r²SCAN+rVV10//rev-vdW-DF2 run on dissociation of IrO(acac)* into Ir(acac)* and O* on Ir(100), acac: acetylacetonate (remark: the same calculation in rev-vdW-DF2 missed its lab check) finished: activation barrier from the adsorbed reactant = 0.76 eV
optB88-vdW//rev-vdW-DF2 run on SiCl3F(a) → SiCl2F(a) + Cl(a) on CoSi2(110)-Co/Si (remark: the same calculation in rev-vdW-DF2 missed its lab check) finished: activation barrier from the adsorbed reactant = 0.53 eV, energy of the transition state relative to the gas-phase reactant = 0.01 eV
optB88-vdW//rev-vdW-DF2 run on reaction Ru(CH2CHCHCH2)(PhEt)* → Ru(CH2CHCHCH)(PhEt)* + H* on Ru(0001) precovered with 7.5 CO per nm², 1.59 nm² cell, PhEt: ethylbenzene (remark: the same calculation in rev-vdW-DF2 missed its lab check on clean surfaces' barriers; an adsorbate's ring lies on the surface, and has nearly left its metal; an adsorbed state may be short-lived) finished: activation barrier from the adsorbed reactant = 0.56 eV
rev-vdW-DF2 run on the reaction HCOOH* → COOH* + H* on Mo(321) precovered with 2.4 (Cp) per nm², 1.67 nm² cell (remark: this method missed its lab check on clean surfaces' barriers; the layer has a lower arrangement that the search missed; the barrier may be far too high, as the path may not begin at the reactant's lowest pose) finished: activation barrier from the adsorbed reactant = 0.64 eV, reverse activation barrier from the separately adsorbed products = 0.97 eV
rev-vdW-DF2 run on reaction Pt(CH2CHCH2)2* → Pt(CH2CHCH2)* + CH2CHCH2* on Si-terminated PtSi(011) (axes b < a < c) precovered with 5.7 I per nm², cell cross-section 1.58 nm^2 (remark: this method missed its lab check on clean surfaces' barriers; the surface itself rearranges; the layer rearranges into a higher form than its reference, and a lower one may exist; an adsorbed state may be short-lived) finished: activation barrier from the adsorbed reactant = 0.27 eV
RPBE//rev-vdW-DF2 run on reaction Zr(C2H5)Cp2Cl* → ZrCp2Cl* + C2H5* on Al-terminated D023-ZrAl3(110) finished: activation barrier from the adsorbed reactant = 0.81 eV
rev-vdW-DF2 run on the reaction RhCl(CO)* → Rh(CO)* + Cl* on Rh(100) (remark: this method missed its lab check) finished: activation barrier from the adsorbed reactant = 0.15 eV
RPBE//rev-vdW-DF2 run on dissociation of adsorbed CH3CH(CH2)NH2 into CH2CH(CH2)NH2* and H* on Al-terminated NiAl(100) finished: activation barrier from the adsorbed reactant = 1.66 eV
rev-vdW-DF2 run on the reaction NiCp(NO)* → Ni(cyclo[CCHCHCHCH])(NO)* + H* on Si-terminated NiSi2(111) precovered with 15.6 Ni per nm², 1.15 nm² cell (remark: this method missed its lab check on clean surfaces' barriers) finished: activation barrier from the adsorbed reactant = 0.71 eV, energy of the transition state relative to the gas-phase reactant = -1.88 eV
r²SCAN+rVV10//rev-vdW-DF2 run on fragmentation Ta(NH2)Br5(a) → TaBr5(a) + NH2(a) on (10-11)-oriented ε-TaN with nitrogen termination (remark: the same calculation in rev-vdW-DF2 missed its lab check; the path may rise further; only an estimate, as no saddle converged; a reactant or product has no intact minimum; further bonds break past the saddle) finished: activation barrier from the adsorbed reactant = 0.59 eV
RPBE//rev-vdW-DF2 run on SiClI2(a) → SiClI(a) + I(a) on Ti5Si3(0001)-Si/Ti (remark: the program warned about an electronic state) finished: activation barrier from the adsorbed reactant = 0.61 eV
optB88-vdW//rev-vdW-DF2 run on the reaction Ni(dmap)2* → Ni(CH3N(CH3)CH2C(CH3)O)(dmap)* + H* on Ni/Si-terminated NiSi(111) precovered with 3.9 CH3 per nm², 1.54 nm² cell, dmap: 1-dimethylamino-2-propoxide (remark: the same calculation in rev-vdW-DF2 missed its lab check on clean surfaces' barriers; a bond is so stretched that an adsorbate may be little more than its pieces; the barrier may be far too high, as the path may not begin at the reactant's lowest pose; the layer rearranges into a higher form than its reference, and a lower one may exist) finished: activation barrier from the adsorbed reactant = 3.30 eV